Simulation summary

BiGaTe (Pnma) by DFT-HSE06 -> theoretical least direct gap 1.04 eV, theoretical band gap with spin-orbit coupling 0.39 eV
ScInTe3 (R3m) by HSE06+D3 -> theoretical least direct gap 1.59 eV, theoretical band gap with spin-orbit coupling 0.83 eV, density 5.81 g/cm³, energy above competing phases 17 meV/atom
KAg2AsSe4 (I-42m) by DFT-HSE06 -> theoretical least direct gap 0.99 eV
Ca$_3$Ga$_2$O$_6$ (P2$_1$/c) by DFT-HSE06 -> theoretical least direct gap 5.02 eV, density 3.84 g/cm³, energy above competing phases 82 meV/atom
HgInGaS$_4$ (I$\bar{4}$) by DFT-HSE06 -> theoretical least direct gap 2.38 eV
Zn$_2$GeTe$_4$ (I$\bar{4}$2m) by DFT-HSE06 -> theoretical least direct gap 1.69 eV, theoretical band gap with spin-orbit coupling 0.95 eV
YInS3 (P21/m) by HSEsol -> theoretical least direct gap 3.01 eV, theoretical band gap with spin-orbit coupling 2.98 eV, density 3.68 g/cm³
ErMn$_2$O$_5$ (Pbam) by DFT-HSE06 (remark: 4f levels left out) -> theoretical least direct gap 3.06 eV